Computed values

Within r²SCAN, a (100)-oriented YZn<sub>2</sub>Ga<sub>2</sub> surface in P4/nmm (8.1 Å film) is found to have an average nearest-neighbor distance ⟨d<sub>NN</sub>⟩ of 2.622 angstrom, a z<sub>max</sub> − z<sub>min</sub> of the slab's atomic positions of 6.604 angstrom and a minimum interatomic distance of 2.444 angstrom. Within HSE06, a barium substitutional on rubidium in Rb<sub>2</sub>CdFCl<sub>3</sub> in Immm (1 in 10) is found to have a calculated widest DOS gap near the Fermi level E<sub>F</sub> of 4.573 eV and a calculated HOMO-LUMO gap of 0.000 eV. Within r²SCAN, a (110)-oriented Fe<sub>2</sub>Pd<sub>8</sub>Sb surface in C2/m (7.6 Å film) is found to have a calculated bandgap energy of 0.00 eV. Within AM05, a rhenium substitutional on tungsten in WAl<sub>5</sub> in P6<sub>3</sub>22 (1 in 6) (remark: doubtful: it includes the strain energy of another functional's geometry) is found to have a ΔE<sub>sub</sub> of -0.27 eV. Pd<sub>3</sub>MnPtNi<sub>7</sub> in Pmm2 was studied in PBEsol+DMFT, where its largest paramagnetic-state d-shell local moment at long times equals 3.765 Bohr magnetons and its instantaneous d-shell moment (maximum over sites) equals 3.890 Bohr magnetons. a (010)-oriented ordered Mg<sub>0.5</sub>Cd<sub>0.5</sub>Se surface in Cm (6.4 Å film) was studied in HSE06, where its valence band maximum below the vacuum level equals 6.43 eV. a (110)-oriented SrLaCoH<sub>6</sub> surface in F-43m (7.7 Å film) was studied in PBEsol (remark: doubtful), where its net magnetization equals 0.11 μB/atom. Within PBEsol, Y<sub>2</sub>CoS<sub>2</sub>Te<sub>2</sub>O<sub>14</sub> in P-1 is found to have a calculated HOMO-LUMO gap of 0.363 eV.